Computed values

Formula  System  Theory  Remark  Result
W-site Si in amorphous WN  averaged over the different sites  RPBE on r2SCAN geometries  not checked against measurements; a learned potential made the glass; only 1 site gave a value; sites were chosen for an easy hop of the host's atom  binding energy to a neighboring W vacancy (positive = attractive) -0.36 eV
Ta on W's site in amorphous Ni55W45  mean over sites  RPBE on r2SCAN geometries  not checked against measurements; a learned potential made the glass; only 1 site gave a value; sites were chosen for an easy hop of the host's atom  binding energy to a neighboring W vacancy (positive = attractive) 0.08 eV; barrier to jump into a neighbouring W vacancy 0.61 eV
W-site Nb in amorphous W₅₀Si₂₀N₃₀  averaged over the different sites  DFT-r2SCAN  not checked against measurements; a learned potential made the glass; some hops don't start from their lowest state; sites were chosen for an easy hop of the host's atom  binding energy to a neighboring W vacancy (positive = attractive) 0.22 eV; barrier to jump into a neighbouring W vacancy 1.01 eV; difference in vacancy-mediated diffusion activation energy from W self-diffusion, taken as barrier difference less vacancy binding energy -0.53 eV
W-site Ta in amorphous W₆₄B₂₀N₁₆  averaged over the different sites  RPBE on r2SCAN geometries  not checked against measurements; a learned potential made the glass; sites were chosen for an easy hop of the host's atom  binding energy to a neighboring W vacancy (positive = attractive) 0.36 eV; barrier to jump into a neighbouring W vacancy 0.51 eV; difference in vacancy-mediated diffusion activation energy from W self-diffusion, taken as barrier difference less vacancy binding energy -0.60 eV